{"formula": "Sr2Mn3(HPO4)2(PO4)2", "sg": "P21/c, #14", "xc": "HSE06", "calculated direct band gap [eV]": 5.26}
{"formula": "Fr3BAsP", "sg": "Cc", "xc": "r2SCAN+rVV10", "calculated direct band gap [eV]": 1.56, "calculated SOC-corrected band gap [eV]": 1.50, "calculated spin-orbit-corrected direct band-gap energy [eV]": 1.56}
{"formula": "CsPbErBr6", "sg": "P312, #149", "xc": "r2SCAN+rVV10", "remark": "4f levels left out", "calculated direct band gap [eV]": 4.40}
{"formula": "Na2LaSbS4", "sg": "Imma, #74", "xc": "HSE06", "calculated direct band gap [eV]": 2.65, "calculated SOC-corrected band gap [eV]": 2.05, "calculated spin-orbit-corrected direct band-gap energy [eV]": 2.60}
{"formula": "RbAgYBr5", "sg": "C2/c, #15", "xc": "HSE06", "calculated direct band gap [eV]": 4.25, "calculated SOC-corrected band gap [eV]": 4.21}
{"formula": "CuMgRhF6", "sg": "P42nm, #102", "xc": "HSE06", "calculated direct band gap [eV]": 1.38, "calculated SOC-corrected band gap [eV]": 1.34}
{"formula": "YIn2AlS6", "sg": "C2/c", "xc": "HSE06", "calculated direct band gap [eV]": 2.92, "calculated SOC-corrected band gap [eV]": 2.75}
{"formula": "BaEuPBr", "sg": "R3m, #160", "xc": "HSE06", "calculated direct band gap [eV]": 1.18}
{"formula": "Ca2As3", "sg": "P2/c, #13", "xc": "HSE06", "calculated direct band gap [eV]": 0.91, "calculated SOC-corrected band gap [eV]": 0.64}
{"formula": "CaSnF6", "sg": "Fm-3m", "xc": "GW (G₀W₀@r2SCAN)", "calculated direct band gap [eV]": 10.98, "Z_VBM": 0.81, "renormalisation factor Z at the conduction-band minimum": 0.89, "calculated SOC-corrected band gap [eV]": 10.98, "calculated spin-orbit-corrected direct band-gap energy [eV]": 10.98}
{"formula": "AcBiO4", "sg": "I41/a, #88", "xc": "HSE06", "calculated direct band gap [eV]": 2.67, "calculated SOC-corrected band gap [eV]": 2.64, "calculated spin-orbit-corrected direct band-gap energy [eV]": 2.64}
{"formula": "BaSr2Sb2", "sg": "P-3m1", "xc": "GW (G₀W₀@r2SCAN)", "calculated direct band gap [eV]": 2.43, "Z_VBM": 0.76, "renormalisation factor Z at the conduction-band minimum": 0.78, "calculated SOC-corrected band gap [eV]": 1.99, "calculated spin-orbit-corrected direct band-gap energy [eV]": 2.37}
{"formula": "Cs2KNp3S8", "sg": "R3m", "xc": "HSE06", "calculated direct band gap [eV]": 1.35}
{"formula": "PbLa2S4", "sg": "I-42d", "xc": "HSE06", "calculated direct band gap [eV]": 3.07, "calculated SOC-corrected band gap [eV]": 2.53, "calculated spin-orbit-corrected direct band-gap energy [eV]": 2.80}
{"formula": "TiTaMoO6", "sg": "P-31c, #163", "xc": "HSE06", "calculated direct band gap [eV]": 2.43}
{"formula": "K3Na2LiTeO6", "sg": "Cc, #9", "xc": "HSE06", "calculated direct band gap [eV]": 4.18, "calculated SOC-corrected band gap [eV]": 4.16, "calculated spin-orbit-corrected direct band-gap energy [eV]": 4.18}
{"formula": "SrAg2SnSe2S2", "sg": "C2", "xc": "HSE06", "calculated direct band gap [eV]": 1.39, "calculated SOC-corrected band gap [eV]": 0.81, "calculated spin-orbit-corrected direct band-gap energy [eV]": 1.39}
{"formula": "lanthanum chloromolybdate", "sg": "C2/m, #12", "xc": "HSE06", "calculated direct band gap [eV]": 4.50, "calculated SOC-corrected band gap [eV]": 4.13}
{"formula": "ZnGa2TeO6", "sg": "C2/c, #15", "xc": "HSE06", "calculated direct band gap [eV]": 4.19, "calculated SOC-corrected band gap [eV]": 4.13, "calculated spin-orbit-corrected direct band-gap energy [eV]": 4.15}
{"formula": "MgMn2S4", "sg": "I41/amd, #141", "xc": "HSE06", "calculated direct band gap [eV]": 1.04}
{"formula": "Egyptian blue", "sg": "P4/ncc, #130", "xc": "HSE06", "calculated direct band gap [eV]": 5.36}
{"formula": "NaLi2TlBr6", "sg": "R3, #146", "xc": "r2SCAN+rVV10", "calculated direct band gap [eV]": 1.98, "calculated SOC-corrected band gap [eV]": 1.84}
{"formula": "CsRbZn2As2", "sg": "P-3m1", "xc": "r2SCAN+rVV10", "calculated direct band gap [eV]": 0.77}
{"formula": "KIrZnH6", "sg": "P312, #149", "xc": "HSE06", "calculated direct band gap [eV]": 4.53, "calculated SOC-corrected band gap [eV]": 3.57, "calculated spin-orbit-corrected direct band-gap energy [eV]": 4.07}
{"formula": "Cs3TlZn2Br8", "sg": "P-3m1, #164", "xc": "HSE06", "calculated direct band gap [eV]": 4.58, "calculated SOC-corrected band gap [eV]": 3.86, "calculated spin-orbit-corrected direct band-gap energy [eV]": 4.33}
{"formula": "TlBi3O4I2", "sg": "Amm2, #38", "xc": "HSE06", "calculated direct band gap [eV]": 2.98, "calculated SOC-corrected band gap [eV]": 1.88, "calculated spin-orbit-corrected direct band-gap energy [eV]": 2.31}
{"formula": "RbLuFeO3", "sg": "Cmcm, #63", "xc": "HSE06", "calculated direct band gap [eV]": 2.43}
{"formula": "BaLaAgSe3", "sg": "Cmcm", "xc": "r2SCAN+rVV10", "calculated direct band gap [eV]": 2.13}
{"formula": "KPuI6", "sg": "R-3, #148", "xc": "HSE06", "calculated direct band gap [eV]": 0.54}
{"formula": "NaMnSi2O6 pyroxene", "xc": "HSE06", "calculated direct band gap [eV]": 2.95}
{"formula": "K3V2Cl7", "sg": "I4/mmm, #139", "xc": "HSE06", "calculated direct band gap [eV]": 4.03}
{"formula": "KBaOF", "sg": "R3m, #160", "xc": "HSE06", "calculated direct band gap [eV]": 5.27, "calculated SOC-corrected band gap [eV]": 4.65}